Compound; System; Functional; Remark; ΔBE(Zn 2p3/2) vs. the substrate peak [eV]
hydroxylated wurtzite ZnO(0001) (5.6 bridging OH/nm²); "surface Zn atom (bonded to 4 O, and to I of the adsorbate; 1.1 Å below the adsorbate-free surface's top heavy atom) beside the adsorbed product of the step O-H* + SnI4 → O-SnI3* + HI, areal coverage of 0.92 per square nanometer"; PBEsol ΔSCF on r²SCAN+rVV10 geometries; "its lab check passed, but had no case like this; the slab has an unscreened polarization field; the slab's own field lowers the top's lines by roughly 0.2 eV against the substrate's; the product may have lower forms"; 0.30